| Crystal | Symmetry | Theory | Volume [Å³ per atom] |
|---|---|---|---|
| orthorhombic Ti3Ta2Al3 | Immm, orthorhombic | r2SCAN | 16.6 |